Computed values

wurtzite BeO containing 4.17 at.% magnesium relative to total cations, stress-free, one quasi-random Be46Mg2O48 cell | r²SCAN+rVV10 | density: 3.043 g/cm³ | effective polar phonon frequency (perpendicular to c): 713 cm-1 | effective polar phonon frequency (along c): 672 cm-1
polar orthorhombic (Pca21) HfO₂ with Te on 12.5% of the cation sites, stress-free, one quasi-random Hf28Te4O64 cell | r²SCAN+rVV10 | density: 10.033 g/cm³ | effective polar phonon frequency: 283 cm-1
wurtzite-type GaN, (0001) film at +2% biaxial strain | r²SCAN+rVV10 | density: 5.968 g/cm³ | effective polar phonon frequency (perpendicular to c): 527 cm-1 | effective polar phonon frequency (along c): 518 cm-1
niobium disilicide (NbSi₂) [P6₂22, no. 180], randomly located niobium vacancy defects (V_Nb), 5.8 per 100 lattice sites, or 17% of the Nb sites | DFT (PBEsol) | density: 5.19 g/cm³ | volume change from the perfect crystal with as many sites (uncertain by 0.5 points or more): -1.9 %
Ru(C₁₁H₁₆N)₂(cr), molecular crystal, space group P21212, 2 formula units per primitive cell, hypothetical packing copied from the Fe analogue | rev-vdW-DF2 | density: 1.457 g/cm³ | shortest lattice constant: 6.610 Å | middle lattice constant: 10.523 Å | longest lattice constant: 13.948 Å
solid Zn(C4H7O2)2 (C4H7O2 has SMILES CC(C)C(=O)[O-]), chain structure, space group P21, 4 formula units per primitive cell | rev-vdW-DF2 (remark: the volume may be wrong, to judge by measurements) | density: 1.548 g/cm³ | lattice constant along the unique axis: 12.711 Å
polar orthorhombic (Pca21) Hf₀.₅Zr₀.₅O₂ with Ti on 6.25% of the cation sites, (001) film at +3% biaxial strain, one quasi-random Hf15Zr15Ti2O64 cell | r²SCAN+rVV10 | density: 7.712 g/cm³ | effective polar phonon frequency: 264 cm-1
RuSi [Pm-3m], randomly placed Ru vacancies, 11.8 per 100 lattice sites, or 24% of the Ru sites | DFT (PBEsol) | density: 7.37 g/cm³ | volume change from the perfect crystal with as many sites (uncertain by 0.5 points or more): -4.1 %
w-Al₀.₇₅Sc₀.₂₅N with 6.25% O on the anion sublattice and 2.08% compensating vacancies on the cation sublattice, (0001) film at +2% biaxial strain, one quasi-random Al35Sc12N45O3 cell | r²SCAN+rVV10 | density: 3.267 g/cm³ | effective polar phonon frequency (perpendicular to c): 598 cm-1 | effective polar phonon frequency (along c): 488 cm-1
wurtzite AlN containing 25 at.% boron relative to total cations, stress-free, one quasi-random Al36B12N48 cell | r²SCAN+rVV10 | density: 3.339 g/cm³ | effective polar phonon frequency (perpendicular to c): 676 cm-1 | effective polar phonon frequency (along c): 553 cm-1
wz-AlN:B,Gd with 16.7% B and 16.7% Gd as percentages of all cation sites, stress-free, one quasi-random Al32B8Gd8N48 cell | r²SCAN+rVV10 | density: 4.519 g/cm³ | effective polar phonon frequency (perpendicular to c): 546 cm-1 | effective polar phonon frequency (along c): 497 cm-1
nickel monoaluminide (NiAl) [Pm3̄m, no. 221], aluminum atoms randomly occupying nickel lattice sites, 2.8 per 100 lattice sites, or 6% of the Ni sites | DFT (PBEsol) | density: 5.85 g/cm³ | volume change from the perfect crystal with as many sites (uncertain by 0.5 points or more): 2.1 %
wurtzite AlN containing 20.8 at.% boron relative to total cations, stress-free, one quasi-random Al38B10N48 cell | r²SCAN+rVV10 | density: 3.341 g/cm³ | effective polar phonon frequency (perpendicular to c): 660 cm-1 | effective polar phonon frequency (along c): 599 cm-1
ZrO₂:Ga (6.25 cat%) in the monoclinic P21/c phase with compensating V_O on 1.56% of sites, clamped to the polar phase's (001) plane at -1% biaxial strain, in its own lowest orientation, one quasi-random Zr30Ga2O63 cell | r²SCAN+rVV10 | density: 5.875 g/cm³ | effective polar phonon frequency: 350 cm-1
Mg-substituted polar orthorhombic Hf₀.₅Zr₀.₅O₂ with Mg on 3.12% of cation sites and 1.56% of the O sites vacant to compensate it, (001) film at -2% biaxial strain, one quasi-random Zr16Hf15MgO63 cell | r²SCAN+rVV10 | density: 8.228 g/cm³ | effective polar phonon frequency: 322 cm-1
solid Zr(C5Me5)(iPr-famd)Cl2, molecular crystal, space group P212121, 4 formula units per primitive cell, an ordered model of a disordered crystal | rev-vdW-DF2 | density: 1.415 g/cm³ | shortest lattice constant: 9.313 Å | middle lattice constant: 14.184 Å | longest lattice constant: 15.092 Å
RuAl [Pm-3m], randomly placed Ru vacancies, 11.8 per 100 lattice sites, or 24% of the Ru sites | DFT (PBEsol) | density: 6.71 g/cm³ | volume change from the perfect crystal with as many sites (uncertain by 0.5 points or more): -2.2 %
polar orthorhombic (Pca21) HfO2, (111) film at -1% biaxial strain | r²SCAN+rVV10 | density: 10.686 g/cm³ | effective polar phonon frequency: 320 cm-1
Cu [Fm-3m], randomly placed Al atoms on Cu sites, 5.8 per 100 lattice sites | DFT (PBEsol) | density: 8.90 g/cm³ | volume change from the perfect crystal with as many sites (uncertain by 0.5 points or more): 1.7 %
Be-doped, O-deficient tetragonal HfO₂ (P42/nmc) with Be on 3.12% of cation sites and compensating vacancies on 1.56% of O sites, clamped to the polar phase's (001) plane at -2% biaxial strain, in its own lowest orientation, one quasi-random Hf31BeO63 cell | r²SCAN+rVV10 (remark: the tetragonal cell is distorted, and is tetragonal only on average) | density: 10.539 g/cm³ | effective polar phonon frequency: 247 cm-1
wurtzite AlN containing 33.3 at.% gadolinium relative to total cations, (0001) film at 0% biaxial strain, one quasi-random Al32Gd16N48 cell | r²SCAN+rVV10 | density: 5.510 g/cm³ | effective polar phonon frequency (perpendicular to c): 525 cm-1 | effective polar phonon frequency (along c): 442 cm-1
monoclinic (P21/c) Hf0.5Zr0.5O2 with Ce on 6.25% of the cation sites, clamped to the polar phase's (001) plane at +3% biaxial strain, in its own lowest orientation, one quasi-random Hf15Zr15Ce2O64 cell | r²SCAN+rVV10 | density: 7.760 g/cm³ | effective polar phonon frequency: 331 cm-1
ZrO₂:Mn (6.25 cat%) in the monoclinic P21/c phase with compensating V_O on 3.12% of sites, stress-free, one quasi-random Zr30Mn2O62 cell | r²SCAN+rVV10 | density: 5.683 g/cm³ | effective polar phonon frequency: 345 cm-1
amorphous Mo₆₅C₃₅ (a-Mo₆₅C₃₅), melt-quenched | DFT (PBEsol) (remark: some light atoms bonded to each other; a learned potential made the glass) | density: 9.07 g/cm³